Simulation summary

1. Hf4WSi5 (space group R-3m), at 12 GPa: PBE average DOS within approximately ±0.2 eV of the Fermi level 0.310 states/eV per atom
2. LuVO3 (space group Pm-3m, #221), constrained to the PrVO3 lattice: SCAN average DOS within approximately ±0.2 eV of the Fermi level 0.596 states/eV per atom